Computed values

compound & space group & functional & C11 [GPa] & C12 [GPa] & C13 [GPa] & C22 [GPa] & C23 [GPa] & C33 [GPa] \\
\hline
Ca2Cu2ZrS5 & C2/m & r2SCAN & 111 & 42.6 & 45.8 & 160 & 33.1 & 84.4 \\
IrNbGe & Pnma & r2SCAN & 345 & 189 & 161 & 333 & 190 & 430 \\